{"compound": "bare Si(100), with buckled dimers (p(2×2))", "system": "surface Si atom (bonded to 3 Si, and to O of the adsorbate; 0.3 Å below the adsorbate-free surface's top heavy atom) beside reacted HCOOH (split into CHO2 (on Si) and H (on Si)), coverage 0.85 per nm²", "method": "HSE06 ΔSCF on r²SCAN+rVV10 geometries", "remark": "other products may be lower", "silicon 2p3/2 ionisation energy referred to the adsorbate-free surface's vacuum level after calibration against a single measured line [eV]": 105.23, "Si 2p3/2 chemical shift referenced to the substrate's own Si 2p3/2 line [eV]": 0.94}